When tetragonal Mn2FeNi in P4mm is calculated with r²SCAN, the ε_2^inter(0.5 eV) is 98, the ε_2^inter(0.75 eV) is 71, the ε_2^inter(1 eV) is 51, the ε_2^inter(1.25 eV) is 42, the ε_2^inter(1.5 eV) is 32 and the ε_2^inter(2 eV) is 24. We ran r²SCAN on ZrTiCS in P-6m2 and found that its ε_2^inter(3 eV) is 9.9 and its ε_2^inter(5 eV) is 12. We ran r²SCAN on CaMg5Pd2 in Immm and found that its ε_2^inter(3 eV) is 4.0 and its ε_2^inter(5 eV) is 2.3. When Au2Zn7 in P-3m1 is calculated with r²SCAN, the ε_2^inter(3 eV) is 14 and the ε_2^inter(5 eV) is 2.2. We ran r²SCAN on tetragonal SrRhAl3 in P4/nmm and found that its ε_2^inter(0.5 eV) is 18, its ε_2^inter(0.75 eV) is 27, its ε_2^inter(1 eV) is 34, its ε_2^inter(1.25 eV) is 38, its ε_2^inter(1.5 eV) is 25 and its ε_2^inter(2 eV) is 19. We ran r²SCAN on orthorhombic VRuRhIr in Pmmm and found that its ε_2^inter(0.5 eV) is 65, its ε_2^inter(0.75 eV) is 54, its ε_2^inter(1 eV) is 70, its ε_2^inter(1.25 eV) is 69, its ε_2^inter(1.5 eV) is 54 and its ε_2^inter(2 eV) is 54. When TiFeNiSn in F-43m is calculated with r²SCAN, the ε_2^inter(0.5 eV) is 47, the ε_2^inter(0.75 eV) is 37, the ε_2^inter(1 eV) is 23, the ε_2^inter(1.25 eV) is 19, the ε_2^inter(1.5 eV) is 18 and the ε_2^inter(2 eV) is 19. We ran r²SCAN on tetragonal PrTiGe in P4/nmm and found that its ε_2^inter(0.5 eV) is 40, its ε_2^inter(0.75 eV) is 30, its ε_2^inter(1 eV) is 23, its ε_2^inter(1.25 eV) is 18, its ε_2^inter(1.5 eV) is 15 and its ε_2^inter(2 eV) is 17. When orthorhombic CrAl2 in Cmcm is calculated with r²SCAN, the ε_2^inter(3 eV) is 15 and the ε_2^inter(5 eV) is 16. When Ag5AtF4 in C2/m is calculated with r²SCAN, the ε_2^inter(3 eV) is 5.6 and the ε_2^inter(5 eV) is 4.2. We ran r²SCAN on orthorhombic LaAu2As2 in Cmcm and found that its ε_2^inter(3 eV) is 14 and its ε_2^inter(5 eV) is 7.1. We ran r²SCAN on Ca2RuAgN in P4/mmm and found that its ε_2^inter(0.5 eV) is 51, its ε_2^inter(0.75 eV) is 48, its ε_2^inter(1 eV) is 23, its ε_2^inter(1.25 eV) is 18, its ε_2^inter(1.5 eV) is 13 and its ε_2^inter(2 eV) is 10.